| Compound | Symmetry | Functional | Δn | Index of refraction |
|---|---|---|---|---|
| SnCsIBr2 | Pmc2_1 | r2SCAN, of the electrons alone | 0.746 | 2.500 |